Calculated properties

collision theory for hard spheres 5 Å across run on gas-phase proton-transfer reaction NiClI + HI → NiI2 + HCl (remark: not checked against measurements; no saddle was found, and the real rate may be far lower) finished: log10 of the upper-bound bimolecular rate constant in cm³/(molecule·s) at 100 °C (high-pressure limit) = -9.6, log10 of the upper-bound bimolecular rate constant in cm³/(molecule·s) at 200 °C (high-pressure limit) = -9.6, log10 of the upper-bound bimolecular rate constant in cm³/(molecule·s) at 300 °C (high-pressure limit) = -9.5, log10 of the upper-bound bimolecular rate constant in cm³/(molecule·s) at 400 °C (high-pressure limit) = -9.5